First-principles data

| Crystal | Symmetry | Case | Theory | Remark | Result |
|---|---|---|---|---|---|
| diphosphorus triselenide | P2_1/c, #14 | - | r²SCAN+rVV10 | without LO-TO splitting | highest Γ-point phonon frequency 398 cm⁻¹ |
| LaFeSi | P4/nmm, #129 | - | DFT-r2SCAN | - | per-axis rms displacement of La atoms from equilibrium at 298 K 0.092 Å; per-axis rms displacement of Fe atoms from equilibrium at 298 K 0.100 Å; per-axis rms displacement of Si atoms from equilibrium at 298 K 0.096 Å |
| YWN3 | C2/c, #15 | - | DFT-r2SCAN | - | mean on-site interatomic force constant (IFC) for Y 181 N/m; mean on-site interatomic force constant (IFC) for W 814 N/m; mean on-site interatomic force constant (IFC) for N 293 N/m |
| A15 Zr3Au | Pm-3n, #223 | - | DFT-r2SCAN | - | phonon energy at 50% accumulation of the 77 K electrical resistivity 13 meV |
| VW3Se8 | P-6m2 | at 600 K | r²SCAN+rVV10 | - | frequency at which the normalised accumulated lattice thermal conductivity reaches 50% 70 cm⁻¹; frequency at which the normalised accumulated lattice thermal conductivity reaches 90% 112 cm⁻¹ |
| ordered Mg0.5Cd0.5Se0.5S0.5 | P3m1, #156 | electrons as charge carriers | HSE06 with spin–orbit coupling | - | maximum power factor divided by relaxation time at 300 K 1.8 ×10¹⁰ W/(m K² s); maximum power factor divided by relaxation time at 600 K 4.8 ×10¹⁰ W/(m K² s); maximum power factor divided by relaxation time at 900 K 8.6 ×10¹⁰ W/(m K² s) |
| dithorium oxide phosphate | Cmce, #64 | - | DFT-r2SCAN | - | vibrational free energy at 50 K 81 meV/atom; vibrational free energy at 100 K 79 meV/atom; vibrational free energy at 200 K 68 meV/atom; vibrational free energy at 298 K 51 meV/atom; vibrational free energy at 600 K -36 meV/atom; vibrational free energy at 1000 K -204 meV/atom |
| SrCa(O2)2 | C2 | - | DFT-r2SCAN | signs depend on the cell's orientation | piezoelectric stress constant (e14) -0.01 C m⁻²; piezoelectric stress constant (e16) -0.06 C m⁻²; piezoelectric stress constant (e21) -0.10 C m⁻²; piezoelectric stress constant (e22) -0.09 C m⁻²; piezoelectric stress constant (e23) -0.06 C m⁻²; piezoelectric stress constant (e25) 0.00 C m⁻² |
| GaRhS3 | Pnma, #62 | - | DFT-r2SCAN | - | per-axis rms displacement of Ga atoms from equilibrium at 0 K 0.043 Å; per-axis rms displacement of Rh atoms from equilibrium at 0 K 0.033 Å; per-axis rms displacement of S atoms from equilibrium at 0 K 0.048 Å |
| CdBeS2 | P-4m2, #115 | holes in the valence band | r²SCAN with spin–orbit coupling | - | Seebeck coefficient at 300 K and a carrier concentration of 1e+18 cm⁻³ 547 uV/K; Seebeck coefficient at 300 K and a carrier concentration of 1e+19 cm⁻³ 352 uV/K; Seebeck coefficient at 300 K and a carrier concentration of 1e+20 cm⁻³ 173 uV/K; Seebeck coefficient at 300 K and a carrier concentration of 1e+21 cm⁻³ 51 uV/K |
| Cs2CaH4 | I4/mmm, #139 | - | DFT-r2SCAN | - | α_e 2.47; stabilisation energy of the electron polaron 222 meV; hole Fröhlich coupling constant 3.44; hole-polaron binding energy E_b 314 meV; averaged LO-phonon energy E_LO 88 meV |
| Cu2SiO3 | Cmc2_1, #36 | - | r²SCAN with spin–orbit coupling | - | intrinsic σ/τ along the a axis at 900 K 0.00050 ×10¹⁸ per Ω m s; undoped electrical conductivity over relaxation time along the b axis at 900 K 0.00043 ×10¹⁸ per Ω m s; ratio of c-axis electrical conductivity to relaxation time at 900 K without doping 0.00029 ×10¹⁸ per Ω m s |
| Sr4N2Se | Cmcm, #63 | - | DFT-r2SCAN | - | per-axis rms displacement of Sr atoms from equilibrium at 0 K 0.044 Å; per-axis rms displacement of N atoms from equilibrium at 0 K 0.070 Å; per-axis rms displacement of Se atoms from equilibrium at 0 K 0.046 Å |
| PbTi2O5 | Pmmn, #59 | - | DFT-r2SCAN | - | pressure dependence ∂ν_i/∂P of the highest-frequency vibration -0.2 cm-1/GPa; −d ln ω_max/d ln V -0.01; min. Grüneisen γ (modes ≥ 50 cm-1) -0.5; bulk modulus 29 GPa |
| PtGeS3 | C2/m, #12 | 300 K | r²SCAN+rVV10 | - | grain-interior phonon thermal conductivity parallel to a at 100 nm grain size 0.95 W m-1 K-1; lattice thermal conductivity along the b axis within a single 100 nm grain 29 W m-1 K-1; κ_L along c in a single 100 nm grain 1.2 W m-1 K-1 |
| Ba5Ta4O15 | P-3m1 | - | DFT-r2SCAN | - | phonon-induced slope of E_g(T) at 300 K without thermal expansion -0.54 meV/K; electron-phonon zero-point renormalization of the band gap (fixed lattice) -478 meV; phonon-induced band gap shift at 300 K (fixed lattice, including zero-point motion) -562 meV |
| HgCd2Se3 | Cc, #9 | holes in the valence band | HSE06 with spin–orbit coupling | - | maximum PF/τ at 300 K with a Seebeck coefficient of at least 100 μV/K in magnitude 6.1 ×10¹⁰ W/(m K² s); maximum PF/τ at 600 K with a Seebeck coefficient of at least 100 μV/K in magnitude 22 ×10¹⁰ W/(m K² s) |
| ordered Mg0.25Hg0.5Cd0.25Te | I-42m, #121 | electrons as charge carriers | r²SCAN with spin–orbit coupling | The undoped crystal's own electrons and holes change the coefficient by 10 μV/K or more up to 10¹⁸ per cm³ at 900 K, and the second set's often at heavier doping and lower temperature too. Those values hang on the gap, and on giving electrons and holes the same relaxation time. r2SCAN usually makes a gap too narrow. HSE06 gives these bands a gap of 0.85 eV | maximum PF/τ at 600 K with a Seebeck coefficient of at least 100 μV/K in magnitude 2.6 ×10¹⁰ W/(m K² s); maximum PF/τ at 900 K with a Seebeck coefficient of at least 100 μV/K in magnitude 6.9 ×10¹⁰ W/(m K² s) |
| Y3ZrRh4 | P4/mmm | - | DFT-r2SCAN | - | SC transition temperature (mu star = 0.10) 0.00 K; SC transition temperature (mu star = 0.16) 0.00 K |
| nickel sulfate | Pmn2_1, #31 | 300 K | r²SCAN+U | - | lattice thermal conductivity κ_L in the a direction 6.5 W m-1 K-1; lattice thermal conductivity along the b axis 6.2 W m-1 K-1; κ_lat (c axis) 7.0 W m-1 K-1 |
| CsLaZnTe3 | Cmcm, #63 | - | r²SCAN and r²SCAN+rVV10 | - | ion-clamped dielectric constant 5.84; ionic dielectric constant 5.22; index of refraction (n) 2.42; birefringence 0.381; sub-gap reflectivity R 0.172; electronic contribution to the polarizability 33.8 Å³ per formula unit |
| Sr3MgSi2O8 | C2/c | at 300 K | DFT-r2SCAN | - | frequency at which the normalised accumulated lattice thermal conductivity reaches 50% 75 cm⁻¹; frequency at which the normalised accumulated lattice thermal conductivity reaches 90% 275 cm⁻¹ |
| Zn2Ta2O7 | C2/c, #15 | holes in the valence band | r²SCAN with spin–orbit coupling | - | Seebeck coefficient at 900 K and a carrier concentration of 1e+18 cm⁻³ 824 uV/K; Seebeck coefficient at 900 K and a carrier concentration of 1e+19 cm⁻³ 626 uV/K; Seebeck coefficient at 900 K and a carrier concentration of 1e+20 cm⁻³ 427 uV/K; Seebeck coefficient at 900 K and a carrier concentration of 1e+21 cm⁻³ 231 uV/K |
| glaserite-type K3HoV2O8 | - | - | DFT-r2SCAN | - | strongest IR peak position 760 cm⁻¹; intensity of the strongest IR band 6278 km/mol; total IR intensity 10956 km/mol; maximum polar-mode LO frequency ω_LO 1011 cm⁻¹ |
| tungsten digermanide | Pnma, #62 | XPS W 4f signal, reference: tungsten, in space group 229 | DFT-r2SCAN | - | binding energy below the Fermi energy 31.28 eV; core-level shift -0.12 eV; initial-state contribution to the binding energy shift -0.02 eV; final-state contribution to the core-level shift -0.10 eV |
| BiCuP2Se6 | R-3 | - | r²SCAN+rVV10 | - | largest phonon frequency in the Brillouin zone 465 cm⁻¹; frequency of the highest longitudinal optical (LO) mode at the Γ point 455 cm⁻¹; phonon band centre 173 cm⁻¹; Debye temperature Θ_D based on the mean phonon frequency ⟨ω⟩ 332 K; maximum phonon gap 111 cm⁻¹; ZPE 32.2 meV/atom |
| Sr4OI6 | P6_3mc, #186 | - | r²SCAN and r²SCAN+rVV10 | signs depend on the cell's orientation | r51 (ionic) -0.54 pm/V; r13 (ionic) -0.12 pm/V; r33 (ionic) -0.27 pm/V |
| Ba2PdO3 | Immm, #71 | electrons as charge carriers | r²SCAN with spin–orbit coupling | The undoped crystal's own electrons and holes change the coefficient by 10 μV/K or more up to 10¹⁸ per cm³ at 300 K, up to 10¹⁹ at 600 K and up to 10²⁰ at 900 K, and the second set's often at heavier doping and lower temperature too. Those values hang on the gap, and on giving electrons and holes the same relaxation time. r2SCAN usually makes a gap too narrow. HSE06 gives these bands a gap of 1.70 eV | maximum PF/τ at 300 K with a Seebeck coefficient of at least 100 μV/K in magnitude 15 ×10¹⁰ W/(m K² s) |
| Mg4FeO5 | P-1, #2 | - | r²SCAN+U and HSE06 | - | static dielectric constant ε_0 11 |
| SrZrTeO6 | P312, #149 | 300 K | DFT-r2SCAN | - | size of cubic forces relative to harmonic forces in per cent for classical thermal motion 14; 100 × τ_4ph⁻¹/τ_total⁻¹ for heat-carrying modes 6; percentage contribution of tunneling to thermal conductivity 3 |
| TiAuIn | F-43m | at 600 K | DFT-r2SCAN | - | median free path of the heat carriers 70 nm; median group velocity of heat-carrying phonons 2.2 km/s; median heat-carrier lifetime 28 ps |
| Na4Al3Ge3O12Cl sodalite | - | - | DFT-r2SCAN | - | per-axis rms displacement of Na atoms from equilibrium at 0 K 0.068 Å; per-axis rms displacement of Al atoms from equilibrium at 0 K 0.045 Å; per-axis rms displacement of Ge atoms from equilibrium at 0 K 0.037 Å; per-axis rms displacement of O atoms from equilibrium at 0 K 0.061 Å; per-axis rms displacement of Cl atoms from equilibrium at 0 K 0.067 Å |